Calculations on a t-ZrO2 (001) slab in vacuum (P42/nmc, 6 cation layers) (indices w.r.t. 3.6×3.6×5.2 Å cell, O swapped for 2 Cl on both sides, 1× per side per 26 Å²) with LDA on r2SCAN+rVV10 geometries (remark: not checked against measurements; it may have no barrier to the lower form; only metastable) yield a surface energy (mean of both faces, relative to the crystal and free HCl and H2O at 0 K) of 1.08 J/m², an energy relative to the bulk monoclinic (P21/c) phase and free HCl and H2O at 0 K of 346.5 meV per cation, an energy change from the bare film (per O replaced by 2 Cl, taking up HCl and giving off H2O, negative if favorable) of -0.934 eV and a magnitude of the difference between its faces' vacuum levels of 0.00 eV.
With PBEsol on r2SCAN+rVV10 geometries, we obtain for a vacuum-separated HfO2 (001) slab containing 6 cation planes and constructed from the antipolar orthorhombic structure (space group Pbca) (clean surfaces, biaxial strain ε = -1.5%, indices of the 10.0 × 5.2 × 5.0 Å bulk cell) (remark: not checked against measurements) a surface energy (mean of both faces, relative to the equally strained crystal) of 1.81 J/m², an energy relative to the bulk monoclinic (P21/c) phase without strain of 542.1 meV per cation, an energy of the equally strained crystal that it was cut from relative to the bulk monoclinic (P21/c) phase without strain of 66.5 meV per cation and a magnitude of the difference between its faces' vacuum levels of 0.00 eV.
With r2SCAN+rVV10, we obtain for a vacuum-separated Hf0.5Zr0.5O2 (210) slab containing 8 cation planes and constructed from the antipolar orthorhombic structure (space group Pbca) (indexing cell: 10.0 × 5.2 × 5.1 Å, cation order: alternating Hf/Zr planes, adsorbates: none) (remark: not checked against measurements) a surface energy (mean of both faces) of 1.96 J/m², an energy relative to the bulk monoclinic (P21/c) phase of 584.5 meV per cation, an energy of the crystal that it was cut from relative to the bulk monoclinic (P21/c) phase of 22.0 meV per cation and a magnitude of the difference between its faces' vacuum levels of 0.11 eV.